First-principles data

ordered Mg0.5Hg0.5S (P3m1), (10-10)-oriented surface, MgS termination above HgS and, on the other side, HgS termination above MgS; r²SCAN; mean surface excess energy per unit area 0.39 J/m^2; average tensile surface stress (τ11 + τ22)/2 0.0 N/m
Gd2V2O7 (Fd-3m), (331)-oriented surface, O termination above O and Gd3VO4 and, on the other side, 2 O termination above O; r²SCAN; mean surface excess energy per unit area 0.97 J/m^2; average tensile surface stress (τ11 + τ22)/2 0.8 N/m
LaMgAg (P-62m), (11-21)-oriented surface, Mg termination above Ag and, on the other side, 2 Ag termination above 2 La; r²SCAN; mean surface excess energy per unit area 0.86 J/m^2; average tensile surface stress (τ11 + τ22)/2 0.4 N/m
Ti5TaC4 (C2/m), (20-1)-oriented surface, Ti termination above Ti and 2 C and, on the other side, Ti termination above 2 C; r²SCAN; mean surface excess energy per unit area 2.99 J/m^2; average tensile surface stress (τ11 + τ22)/2 0.5 N/m
D023-ZrGa3 (I4/mmm), (001)-oriented surface, Ga termination above Zr and, on the other side, 2 Ga termination above Ga; r²SCAN; mean surface excess energy per unit area 1.28 J/m^2; average tensile surface stress (τ11 + τ22)/2 0.4 N/m
Sc6Al2O (Fm-3m), (111) surface, ending in O over Sc3Al and, on the other side, ending in Sc3Al over Sc3Al; r²SCAN; mean surface excess energy per unit area 1.24 J/m^2; average tensile surface stress (τ11 + τ22)/2 0.2 N/m
ordered Hg0.75Cd0.25Te (Pmn21), (100)-oriented surface, HgCdTe2 termination above Hg2Te2 and, on the other side, Hg2Te2 termination above HgCdTe2; r2SCAN+rVV10; mean surface excess energy per unit area 0.25 J/m^2; average tensile surface stress (τ11 + τ22)/2 0.2 N/m
ordered CuIn0.5Al0.5Te2 (I-4), (101)-oriented surface, Te termination above In and, on the other side, Cu termination above Te; r2SCAN+rVV10; mean surface excess energy per unit area 0.53 J/m^2; average tensile surface stress (τ11 + τ22)/2 0.2 N/m
ordered CuAlSe0.5S1.5 (C2), (20-1)-oriented surface, S termination above Al and, on the other side, Cu termination above S; r²SCAN; mean surface excess energy per unit area 0.58 J/m^2; average tensile surface stress (τ11 + τ22)/2 -0.2 N/m
Sc2Rh5P2 (P4/mmm), (001)-oriented surface, Sc termination above P and, on the other side, P termination above 2 Rh; r²SCAN; mean surface excess energy per unit area 1.39 J/m^2; average tensile surface stress (τ11 + τ22)/2 1.2 N/m
ordered In0.75Ga0.25Sb (I-42m), (101)-oriented surface, Sb termination above In and, on the other side, In termination above Sb; r2SCAN+rVV10; mean surface excess energy per unit area 0.82 J/m^2; average tensile surface stress (τ11 + τ22)/2 1.6 N/m
cubic LaTiO3, (310)-oriented surface, La (out of LaTiO) termination above 2 O and, on the other side, TiO (out of LaTiO) termination above 2 O; r²SCAN; mean surface excess energy per unit area 1.34 J/m^2; average tensile surface stress (τ11 + τ22)/2 1.7 N/m
MoP2 (Cmc21), (021)-oriented surface, half a layer of P termination above P and Mo and, on the other side, half a layer of P termination above P and P; r²SCAN; mean surface excess energy per unit area 1.61 J/m^2; average tensile surface stress (τ11 + τ22)/2 2.9 N/m
Ti2CO (R3m), (0001)-oriented surface, half a layer of O termination above Ti; r²SCAN; mean surface excess energy per unit area 1.93 J/m^2; average tensile surface stress (τ11 + τ22)/2 -1.4 N/m
thiospinel CuTi2S4 (Fd-3m), (100)-oriented surface, half a layer of Cu termination above Ti2S4; r²SCAN; mean surface excess energy per unit area 0.56 J/m^2; average tensile surface stress (τ11 + τ22)/2 0.2 N/m
Ni2CuZn3 (P4/mmm), (100)-oriented surface, Ni2Cu termination above 3 Zn and, on the other side, 3 Zn termination above Ni2Cu; r²SCAN; mean surface excess energy per unit area 1.92 J/m^2; average tensile surface stress (τ11 + τ22)/2 1.2 N/m